DFT results

chalcopyrite LiGaTe<sub>2</sub> (I-42d, No. 122) by PET-MAD-S 1.6 (machine-learned potential) => volume 29.9 Å3/atom